Calculated properties

Crystal & Symmetry & System & Theory & Remark & Result \\
\hline
(001)-oriented PtAgO2 surface & P2/m, #10 & 19.5 Å film & r2SCAN+SOC & doubtful: it includes the strain energy of another functional's geometry & surface energy σ 0.7 J/m^2 \\
La2Si2O7 & C2/m & - & hybrid DFT (HSE06) & - & calculated largest energy gap near the Fermi level 6.272 eV; calculated energy separation between the highest filled and lowest empty states 6.272 eV \\
Ti6PtSn & Pm-3 & neutral Pt vacancy, 32-atom cell & DFT (r2SCAN) & - & density of electronic states g(E) within roughly 0.4 eV on either side of the Fermi level 1.138 states/eV per atom \\
SrLaAsS & R3m, #160 & neutral missing La atom, 28-atom cell, from the pure elements & DFT (r2SCAN) & - & defect formation energy 7.3 eV \\